[r²SCAN] Ta₂Ir₃B₅ [Imm2]: mean Bader basin volume V_Bader of Ta = 11.3 Å3, mean Bader basin volume V_Bader of Ir = 16.8 Å3, mean Bader basin volume V_Bader of B = 7.3 Å3